Relaxed structures from a DFT study of the reaction AlH(CH3)2* → AlH(CH3)* + CH3* on Al-terminated θ-CuAl2(001) precovered with 6.8 I per nm²

They can include metastable forms and reference structures, such as a clean host or a free molecule. Learned potentials proposed many of the starting structures, and made any amorphous part.

A slab (Al64Cu24I10), relaxed in rev-vdW-DF2 with the first 48 atoms held:
98
Lattice="12.0884 0 0 0 12.0884 0 0 0 25" pbc="T T F"
Al 3.979 0.957 6
Al 10.023 0.957 6
Al 0.957 2.065 6
Al 7.001 2.065 6
Al 5.088 3.979 6
Al 11.132 3.979 6
Al 2.065 5.088 6
Al 8.11 5.088 6
Al 3.979 7.001 6
Al 10.023 7.001 6
Al 0.957 8.11 6
Al 7.001 8.11 6
Al 5.088 10.023 6
Al 11.132 10.023 6
Al 2.065 11.132 6
Al 8.11 11.132 6
Cu 0 0 7.218
Cu 6.044 0 7.218
Cu 3.022 3.022 7.218
Cu 9.066 3.022 7.218
Cu 0 6.044 7.218
Cu 6.044 6.044 7.218
Cu 3.022 9.066 7.218
Cu 9.066 9.066 7.218
Al 2.065 0.957 8.435
Al 8.11 0.957 8.435
Al 5.088 2.065 8.435
Al 11.132 2.065 8.435
Al 0.957 3.979 8.435
Al 7.001 3.979 8.435
Al 3.979 5.088 8.435
Al 10.023 5.088 8.435
Al 2.065 7.001 8.435
Al 8.11 7.001 8.435
Al 5.088 8.11 8.435
Al 11.132 8.11 8.435
Al 0.957 10.023 8.435
Al 7.001 10.023 8.435
Al 3.979 11.132 8.435
Al 10.023 11.132 8.435
Cu 0 0 9.653
Cu 6.044 0 9.653
Cu 3.022 3.022 9.653
Cu 9.066 3.022 9.653
Cu 0 6.044 9.653
Cu 6.044 6.044 9.653
Cu 3.022 9.066 9.653
Cu 9.066 9.066 9.653
Al 3.913 6.95 10.698
Al 9.982 6.955 10.681
Al 8.182 11.186 10.695
Al 3.967 0.945 10.766
Al 8.12 5.08 10.846
Al 2.05 11.137 10.833
Al 10.084 0.989 10.946
Al 0.962 2.081 10.926
Al 6.995 2.075 10.852
Al 5.128 3.999 10.872
Al 11.127 3.966 10.871
Al 2.064 5.062 10.862
Al 0.917 8.089 10.923
Al 6.992 8.134 10.878
Al 5.067 9.997 10.871
Al 11.136 10.02 10.91
Cu 6.092 12.066 12.018
Cu 3.107 3.043 12.094
Cu 6.127 6.099 12.108
Cu 9.059 9.01 12.087
Cu 9.043 3.016 12.217
Cu 0.081 5.956 12.166
Cu 2.887 9.126 12.179
Cu 0.063 12.078 12.219
Al 4.823 7.907 13.089
Al 4.036 11.254 13.137
Al 5.108 1.938 13.194
Al 6.934 4.005 13.222
Al 4.059 5.102 13.246
Al 10.749 7.595 13.18
Al 7.409 10.381 13.212
Al 11.122 2.075 13.33
Al 1.025 3.906 13.289
Al 10.07 11.162 13.344
Al 7.979 1.011 13.367
Al 2.171 1.122 13.383
Al 2.095 6.979 13.359
Al 8.102 6.981 13.402
Al 10.14 4.916 13.473
Al 1.375 10.493 13.682
I 5.467 9.693 15.091
I 11.289 9.181 15.189
I 1.96 2.711 15.637
I 5.429 4.742 15.571
I 10.494 0.844 15.679
I 6.539 1.182 15.715
I 10.593 4.646 16.009
I 2.096 6.926 15.963
I 8.038 7.486 15.99
I 2.153 11.032 16.179
